1. monoclinic VTaHf2S4Se4 (space group #12): MS0 (remark: doubtful: it includes the strain energy of another functional's geometry) E_mix (ref. HfTaS2Se2 and HfVS2Se2, both P2/m) -30.83 meV atom⁻¹